Simulation summary

Ba6 Ca3 Mg1 in P2₁/m, #11 by r2SCAN → μ_0M_s 0.006 T, spin polarization P at the Fermi energy -10 %